Computed values

[LDA (VWN)] orthorhombic AuAgPdCr (space group Pmmm) (remark: doubtful: it includes the strain energy of another functional's geometry): E_mix (ref. CrPdAu2 and CrPdAg2, both P4/mmm) = -17.94 meV atom⁻¹